{"compound": "homoepitaxial growth of Pd on Pd(100) strained by +2%, at 540 K and a flux of 0.3 ML s⁻¹", "method": "PBE hop and exchange barriers with kinetic Monte Carlo", "atoms swapped into the seed [%]": 0.0}
{"compound": "Au on Pd(100) at +2% strain, at 325 K and 0.001 ML/s", "method": "PBE hop and exchange barriers with kinetic Monte Carlo", "atoms swapped into the seed [%]": 0.4}
{"compound": "Rh on Rh(100), at 700 K and 3 ML/s", "method": "PBE hop and exchange barriers with kinetic Monte Carlo", "atoms swapped into the seed [%]": 0.0}
{"compound": "Cu on the Rh(100) seed (0.2 ML/s deposition at 440 K)", "method": "PBE hop and exchange barriers with kinetic Monte Carlo", "atoms swapped into the seed [%]": 0.0}
{"compound": "Ag on the Pd(100) seed (0.01 ML/s deposition at 252 K)", "method": "PBE hop and exchange barriers with kinetic Monte Carlo", "atoms swapped into the seed [%]": 0.0}
{"compound": "homoepitaxial growth of Ag on Ag(100) strained by +2%, at 360 K and a flux of 30 ML s⁻¹", "method": "PBE hop and exchange barriers with kinetic Monte Carlo", "atoms swapped into the seed [%]": 0.0}